Al4SbAs3 (P3m1) by PBEsol => formation energy -0.3 eV/atom
TaSiC2 (P63mc) by PBE (remark: doubtful: it includes the strain energy of another functional's geometry) => formation energy 0.1 eV/atom